Calculated properties

r²SCAN on r²SCAN+rVV10 geometries run on isolated slab with 6 metal-atom layers built from bulk ferroelectric Pca21 ZrO2 in the (010) orientation, spontaneous polarization along c, 2×1 cell, bare surfaces, 1 Zr replaced by Ge per 54 Å² cell, dopants in the outermost cation plane (remark: not checked against measurements) finished: solution energy E_sol of Ge from rutile-type GeO2, with release of monoclinic ZrO2 = -0.242 eV per Ge, ΔE_vac(doped) − ΔE_vac(undoped) with ΔE_vac taken as dopant-side face minus far face = -0.19 eV
binary-encounter-Bethe (BEB) theory on Hartree-Fock orbitals with an ωB97M-V threshold run on gaseous Ni(PMe3), name: (trimethylphosphine)nickel (remark: not checked against measurements; its ionization threshold is unsure; a ground state's spin is unsure) finished: total electron ionization (EI) cross-section maximum = 17.2 Å²
PBEsol on r²SCAN geometries run on additional boron atom in the amorphous Ru50Ti50 matrix, geometry-optimized from the largest cavities, site average (remark: the same calculation in r2SCAN missed its lab check; a learned potential made the glass; single hops understate the barrier to diffusion) finished: activation energy of the lowest-barrier elementary jump = 0.89 eV
LC-ωPBE-D3(BJ)/SMD//B3LYP-D4 run on aqueous cleavage of the Si-N bond of the silicon oxynitride cluster model Si(OSiH3)3-NHSiH3 by HF2⁻ with NH4⁺, explicit solvation by 3 extra waters, 1 molar etchant in preassociated form, associative channel (remark: this method missed its lab check; the change with temperature is unreliable; ωB97M-V's Si-N barriers are far below those from measured etch rates) finished: log10 of the Eyring rate constant per bond (s⁻¹) at 80 °C and 1 M preassociated etchant = 3.2
DD-PBE0 on r²SCAN geometries run on additional cobalt atom in the amorphous As2Se3 matrix, charge state -1, EF at midgap, averaged over the lowest-energy site of each cell (remark: not checked against measurements; a learned potential made the glass; the guest binds to a flaw of the glass in some cells) finished: solution energy relative to an isolated Co atom = -4.22 eV
DFT (r2SCAN) run on ruthenium metal (Fm-3m, cubic), strained along the (110) plane normal, no lateral cell relaxation (remark: run without spin, though a magnetic state lies lower at the highest stress) finished: true stress at 1.2% elongation = 7.17 GPa, true stress at 3% elongation = 16.6 GPa
DFT (r2SCAN) run on cerium dioxide (Fm-3m, cubic), C1 (fluorite) structure, fully relaxed tensile deformation in the [100] direction (remark: run without spin, though a magnetic state lies lower at the highest stress; past the first instability in r2SCAN) finished: length of the most stretched O–O bond at 22.5% tensile strain = 3.332 Å, length of the most stretched O–O bond at 25% tensile strain = 3.400 Å, length of the most stretched O–O bond at 27.5% tensile strain = 3.468 Å, length of the most stretched O–O bond at 30% tensile strain = 3.536 Å, length of the most stretched O–O bond at 32.5% tensile strain = 3.604 Å, length of the most stretched O–O bond at 35% tensile strain = 3.672 Å
PBEsol on HSE06 geometries run on c-BN, Cu on the B site, charge +1, spin 3/2, about Td symmetry, nucleus: Cu with 4 N at 1.80 Å, part of the defect and with the most spin (remark: transition-metal guests' couplings missed their lab check; much of the isotropic part may be the PAW potential's error; the orbital term is left out, and may be large) finished: Fermi contact contribution to the ⁶³Cu hyperfine coupling = -103 MHz
PBEsol on HSE06 geometries run on α-quartz silicon dioxide (P3221, trigonal), S-for-O substitution paired with a Hf-for-Si substitution (S_O–Hf_Si), charge -1, spin 1/2, about C1 symmetry, nucleus: O with 2 Si at 1.59 to 1.64 Å, 3.82 Å from the atom with the most spin (remark: this charge is never the stable one) finished: isotropic ¹⁷O hyperfine constant A_iso = -22.0 MHz, axial component of the ¹⁷O hyperfine tensor, (A∥ − A_iso)/2 = -4.09 MHz, ¹⁷O quadrupole coupling constant = -4.76 MHz, Voronoi spin population of the atom = 0.038 electrons
RPBE run on migration of the complex of substitutional Sn and a vacancy on Al sites along the Σ3 (112) symmetric tilt grain boundary about [1-10] in CsCl-structured IrAl (remark: not checked against measurements) finished: [1-10] migration barrier = 2.76 eV, [11-1] migration barrier = 3.20 eV, minimum migration barrier over directions, relative to the bulk value = 0.54 eV, migration barrier in the easiest direction minus the bulk's, plus the segregation energy = -0.35 eV
rev-vdW-DF2 run on hydroxylated (-111) face of monoclinic-phase HfO2 with singly coordinated OH at 2.3 nm⁻² and bridging OH at 2.3 nm⁻², band of the symmetric C-H stretch of CH2 bonded to two C (mixed with the symmetric C-H stretch of CH3 bonded to C; one mode per cell) at the reacting site after the step O-H* + Si(nPr)Cl3 → O-Si(nPr)Cl2* + HCl, supercell cross-section 1.3 nm² (remark: the product may have lower forms) finished: average length of the stretching bonds = 1.105 Å
RPBE run on fcc Cu Σ3(112)[1-10] symmetrical tilt grain boundary with Fe solute, solute coverage of one atom per 0.63 nm² (remark: only its sign in r2SCAN was checked against measurements) finished: Rice-Wang embrittlement energy per solute atom, signed negative for embrittlers and positive for cohesion enhancers, solute at its lowest-energy site on either fracture surface = -0.02 eV
r²SCAN+rVV10 run on isolated Re atom on substrate-free 1T-PtS2 single layer with a cross-layer S vacancy pair on nearest-neighbour top and bottom sites, at the relaxed adatom position finished: q_Bader(Re) = 0.72 e, Hirshfeld atomic spin moment, Re = 2.87 Bohr magnetons, net spin moment = 3 Bohr magnetons, nearest-neighbour Re–Pt distance = 2.48 Å
HSE06 on r²SCAN geometries run on amorphous Ga-Zn oxide (Ga:Zn = 5:1), O atom (bonded to 3 Ga; 3.19 Å from the defect) at an O vacancy holding two H (charge 0; as two H on metals; the missing O was bonded to 3 Ga; nearest metals Ga at 1.7 Å, Ga at 1.9 Å, Ga at 2.1 Å, Zn at 2.9 Å and Ga at 3.0 Å) (remark: such values missed their lab check; a learned potential made the glass) finished: ¹⁷O NMR quadrupolar coupling parameter C_Q = 6.12 MHz
r²SCAN ΔSCF on r²SCAN+rVV10 geometries run on bare CoSi2(111) slab whose topmost trilayer is Si–Co–Si, I atom (in I2Si; bonded to Si) of reacted SiI4 (split into I2Si (on Co and Si) and 2 × I (on Co and Si)), adsorbed at a surface density of 0.91 × 10¹⁴ per cm² (remark: not checked against measurements; other products may be lower) finished: ΔBE(I 3d5/2) vs. I bonded to Si in SiI4(g) (adsorbate-free surface work function Φ added) = -1.48 eV, I 3d5/2 BE shift, initial-state part (adsorbate-free surface WF added, reference: I bonded to Si in gas-phase SiI4) = 0.63 eV, I 3d5/2 BE shift due to final-state effects, referenced to I bound to Si in SiI4 vapor (WF of the adsorbate-free surface added to the BE) = -2.11 eV
ωB97M-V/C-PCM//B3LYP-D4 run on Si–N bond cleavage in SiF3-NHSiH3 (silicon nitride cluster model) via acid hydrolysis with aqueous H3O⁺, 1 explicit waters beyond the reactants, c(etchant) = 1 mol/L, associative (remark: this method missed its lab check; with so few waters the separated reactants lie too high, so the etchant seems too reactive) finished: free energy of the product complex with respect to the isolated reactants at 25 °C = -56.3 kJ mol⁻¹
optB88-vdW run on carbon (P63/mmc, hexagonal), layered graphitic form, fully relaxed shear deformation on the (10-10)[-12-10] slip system (remark: not checked against measurements; in r2SCAN+rVV10 an instability sets in before the peak) finished: engineering shear strain at peak shear stress = 31.5 %
PBEsol ΔSCF on r²SCAN+rVV10 geometries run on bare (110)-oriented tantalum surface, O atom (bonded to 3 Ta of the surface) of adsorbed atomic O, adsorbed at a surface density of 0.81 × 10¹⁴ per cm² (remark: not checked against measurements) finished: EB(O 1s) + Φ(adsorbate-free surface) − EB(O 1s of O bonded to 2 H in gas-phase H2O) = -4.21 eV
LAK ΔSCF on r²SCAN geometries run on non-crystalline In-Zn oxide of metal composition In:Zn = 1:3, O atom (of a hydroxyl; neighbours Zn at 2.01 Å (which has 4 O), In at 2.10 Å (5 O), In at 2.54 Å (6 O); H at 0.997 Å; 1.0 Å from the defect) at interstitial H (charge +1; as a hydroxyl; nearest metals Zn at 2.3 Å, Zn at 2.5 Å, In at 2.8 Å, In at 2.8 Å and In at 3.0 Å) (remark: a learned potential made the glass; includes a lasting rearrangement of the glass; without the cell's charged background, about 0.2 eV higher per unit of positive charge) finished: O 1s XPS binding energy shift vs. the mean over O atoms in the defect-free film = 1.15 eV
hybrid DFT (HSE06) run on O vacancy near the interface of HfO2/SiO2 on Si(001) (model 2), 1.1 Å into amorphous HfO2 from interface 3 (the second SiO2/HfO2 interface), site bonded to 2 Hf + 1 Si (remark: one site in one model; includes a wider rearrangement of the stack; not converged with the cell's size; a lower structure may be missing; this method missed its lab check) finished: (+2/0) charge transition level above the Si VBM = 0.71 eV, thermodynamic transition level (+2/0), energy below the conduction band minimum of Si = 0.42 eV, (+2/0) charge transition level above the a-HfO2 VBM = 3.53 eV, Ec − E(+2/0), amorphous HfO2 = 2.02 eV, (+2/0) charge transition level above the a-SiO2 VBM = 4.29 eV, Ec − E(+2/0), amorphous SiO2 = 3.18 eV
ωB97M-V/SMD//B3LYP-D4 run on Si-Ge bond oxidation by H2O2 + HF in water (SiGe, cluster model SiH2(OH)-GeH3), nonconcerted oxidation, 3 additional explicit H₂O, 1 M preformed etchant complex (remark: this method missed its lab check; the change with temperature is unreliable; ωB97M-V's barriers for Ge and SiGe are far above those from measured etch rates) finished: Gibbs free energy of activation ΔG‡ at 80 °C for the greatest climb from the reactants or any previously reached minimum = 98.9 kJ mol⁻¹, log10 of the Eyring rate constant per bond (s⁻¹) at 80 °C and 1 M preassociated etchant = -1.8
DD-RSH-CAM run on α-Si3N4 (P31c), interstitial Mn (remark: a lower state may be missing; this method missed its lab check) finished: lowest stable charge state = -3 e
r²SCAN with HSE06 band edges run on B4C (Cm), interstitial Pd (remark: a lower state may be missing; less sure for a partly filled d or f shell; an unsure finite-size correction; the host's gap may be too narrow) finished: (2+/1+) CTL above the VBM = 0.32 eV, (2+/1+) CTL below the CBM = 3.47 eV
RPBE run on dangling bond on a Ga atom back-bonded to two As and one O, near the interface between Al2O3 and In0.5Ga0.5As(001) terminated by cations, 0.5 Å into the In0.5Ga0.5As from interface 2, the lower cation-terminated (001) face of In0.5Ga0.5As against Al2O3, total charge 0, reaction: Ga-Cl + H2O → Ga-OH + HCl (remark: one path at one site in one model; not checked against measurements) finished: forward activation energy = 1.76 eV, ETS − EFS = 0.03 eV, energy of reaction (final minus initial state) = 1.73 eV